{"formula": "InGaZnO₄ in a low-density amorphous state at 4.75 g/cm³", "case": "O atom (bonded to 3 In and 1 Zn; 2.72 Å from the defect) at an O vacancy (charge 0; the missing O was bonded to 1 In, 2 Ga and 1 Zn; nearest metals Ga at 1.6 Å, In at 2.1 Å, Ga at 2.2 Å, Zn at 2.5 Å and Ga at 2.9 Å)", "xc": "r2SCAN", "remark": "such values missed their lab check; a learned potential made the glass", "electric quadrupole coupling constant C_Q of the O-17 nucleus [MHz]": 1.80, "EFG asymmetry parameter η": 0.68}
{"formula": "α-quartz SiO2", "sg": "P3221", "case": "interstitial Au, charge 0, spin 1/2, about C1 symmetry, nucleus: O with 2 Si at 1.63 to 1.64 Å and 1 Au at 2.33 Å, 2.33 Å from the atom with the most spin", "xc": "r2SCAN on HSE06 geometries", "remark": "this charge is never the stable one", "¹⁷O C_Q [MHz]": -5.09, "∫(ρ↑ − ρ↓) dV over the atom's Voronoi cell [electrons]": 0.045}